With r2SCAN with spin–orbit coupling, we obtain for Te3 Th1 (P2_1/m, monoclinic) (remark: The undoped crystal's own electrons and holes change the coefficient by 10 μV/K or more up to 10¹⁹ per cm³ at 600 K and up to 10²⁰ at 900 K, and the second set's often at heavier doping and lower temperature too. Those values, of which some even have their sign reversed, hang on the gap, and on giving electrons and holes the same relaxation time. r2SCAN usually makes a gap too narrow. HSE06 gives these bands a gap of 0.76 eV) a undoped Seebeck coefficient (third, 300 K) of 601 μV/K, a undoped Seebeck coefficient (third, 600 K) of 354 μV/K and a undoped Seebeck coefficient (third, 900 K) of 269 μV/K.
With HSE06 with spin–orbit coupling, we obtain for Ca2 Mg1 N1 Sb1 (P4/mmm, tetragonal) a undoped Seebeck coefficient (300 K) of 36 μV/K, a undoped Seebeck coefficient (600 K) of 23 μV/K and a undoped Seebeck coefficient (900 K) of 19 μV/K.
With r2SCAN with spin–orbit coupling, we obtain for Bi1 Se3 Si1 (R-3, rhombohedral) (remark: The undoped crystal's own electrons and holes change the coefficient by 10 μV/K or more up to 10¹⁸ per cm³ at 600 K and up to 10¹⁹ at 900 K, and the second set's often at heavier doping and lower temperature too. Those values hang on the gap, and on giving electrons and holes the same relaxation time. r2SCAN usually makes a gap too narrow. HSE06 gives these bands a gap of 0.72 eV) a undoped Seebeck coefficient (a, 300 K) of -616 μV/K, a undoped Seebeck coefficient (a, 600 K) of -310 μV/K, a undoped Seebeck coefficient (a, 900 K) of -171 μV/K, a undoped Seebeck coefficient (c, 300 K) of 480 μV/K, a undoped Seebeck coefficient (c, 600 K) of 390 μV/K and a undoped Seebeck coefficient (c, 900 K) of 350 μV/K.
Calculations on Mo1 Se4 W1 (P-6m2, hexagonal) with r2SCAN with spin–orbit coupling (remark: The undoped crystal's own electrons and holes change the coefficient by 10 μV/K or more up to 10¹⁸ per cm³ at 900 K, and the second set's often at heavier doping and lower temperature too. Those values hang on the gap, and on giving electrons and holes the same relaxation time. r2SCAN usually makes a gap too narrow. HSE06 gives these bands a gap of 1.30 eV) yield a undoped Seebeck coefficient (a, 600 K) of -52 μV/K, a undoped Seebeck coefficient (a, 900 K) of -1 μV/K, a undoped Seebeck coefficient (c, 600 K) of -534 μV/K and a undoped Seebeck coefficient (c, 900 K) of -440 μV/K.
Calculations on As1 Na1 Zn1 (P4/nmm, tetragonal) with r2SCAN with spin–orbit coupling (remark: The undoped crystal's own electrons and holes change the coefficient by 10 μV/K or more up to 10¹⁸ per cm³ at 900 K, and the second set's often at heavier doping and lower temperature too. Those values hang on the gap, and on giving electrons and holes the same relaxation time. r2SCAN usually makes a gap too narrow) yield a undoped Seebeck coefficient (600 K) of -224 μV/K and a undoped Seebeck coefficient (900 K) of -151 μV/K.
With r2SCAN with spin–orbit coupling, we obtain for Ge1 Hg1 S1 (Pmmn, orthorhombic) (remark: The undoped crystal's own electrons and holes change the coefficient by 10 μV/K or more up to 10²⁰ per cm³ at 300 K, up to 10²⁰ at 600 K and up to 10²⁰ at 900 K, and the second set's often at heavier doping and lower temperature too. Those values, of which some even have their sign reversed, hang on the overlap, and on giving electrons and holes the same relaxation time. r2SCAN can close a real gap. HSE06 gives these bands no gap) a undoped Seebeck coefficient (300 K) of -8 μV/K, a undoped Seebeck coefficient (600 K) of -14 μV/K and a undoped Seebeck coefficient (900 K) of -23 μV/K.
With r2SCAN with spin–orbit coupling, we obtain for Ba3AlSb3 (Cmce) (remark: The undoped crystal's own electrons and holes change the coefficient by 10 μV/K or more up to 10¹⁸ per cm³ at 600 K and up to 10¹⁹ at 900 K, and the second set's often at heavier doping and lower temperature too. Those values hang on the gap, and on giving electrons and holes the same relaxation time. r2SCAN usually makes a gap too narrow. HSE06 gives these bands a gap of 0.80 eV) a undoped Seebeck coefficient (300 K) of -32 μV/K, a undoped Seebeck coefficient (600 K) of -54 μV/K and a undoped Seebeck coefficient (900 K) of -65 μV/K.
Calculations on Sn1 Sr2 (Pnma, orthorhombic) with r2SCAN with spin–orbit coupling (remark: The undoped crystal's own electrons and holes change the coefficient by 10 μV/K or more up to 10¹⁸ per cm³ at 600 K and up to 10¹⁹ at 900 K, and the second set's often at heavier doping and lower temperature too. Those values, of which some even have their sign reversed, hang on the gap, and on giving electrons and holes the same relaxation time. r2SCAN usually makes a gap too narrow. HSE06 gives these bands a gap of 0.57 eV) yield a undoped Seebeck coefficient (a, 300 K) of 527 μV/K, a undoped Seebeck coefficient (a, 600 K) of 208 μV/K, a undoped Seebeck coefficient (a, 900 K) of 38 μV/K, a undoped Seebeck coefficient (b, 300 K) of -831 μV/K, a undoped Seebeck coefficient (b, 600 K) of -463 μV/K and a undoped Seebeck coefficient (b, 900 K) of -336 μV/K.
With HSE06 with spin–orbit coupling, we obtain for Al1 Co2 Sb1 Ta2 (I-42d, tetragonal) a undoped Seebeck coefficient (a, 900 K) of -159 μV/K, a undoped Seebeck coefficient (c, 600 K) of -568 μV/K and a undoped Seebeck coefficient (c, 900 K) of -482 μV/K.
Calculations on Na1 O4 Pt3 (Pm-3n, cubic) with r2SCAN with spin–orbit coupling (remark: The undoped crystal's own electrons and holes change the coefficient by 10 μV/K or more up to 10²¹ per cm³ at 300 K, up to 10²¹ at 600 K and up to 10²¹ at 900 K, and the second set's often at heavier doping and lower temperature too. Those values hang on the overlap, and on giving electrons and holes the same relaxation time. r2SCAN can close a real gap) yield a undoped Seebeck coefficient (300 K) of 4 μV/K, a undoped Seebeck coefficient (600 K) of 8 μV/K and a undoped Seebeck coefficient (900 K) of 11 μV/K.
Calculations on As1 Cu3 S1 Se3 (Cm, monoclinic) with r2SCAN with spin–orbit coupling (remark: The undoped crystal's own electrons and holes change the coefficient by 10 μV/K or more up to 10²¹ per cm³ at 300 K, up to 10²¹ at 600 K and up to 10²¹ at 900 K, and the second set's often at heavier doping and lower temperature too. Those values hang on the overlap, and on giving electrons and holes the same relaxation time. r2SCAN can close a real gap. HSE06 gives these bands no gap) yield a undoped Seebeck coefficient (third, 300 K) of 45 μV/K, a undoped Seebeck coefficient (third, 600 K) of 76 μV/K and a undoped Seebeck coefficient (third, 900 K) of 94 μV/K.
Calculations on zincblende BP with r2SCAN with spin–orbit coupling yield a undoped Seebeck coefficient (900 K) of -38 μV/K.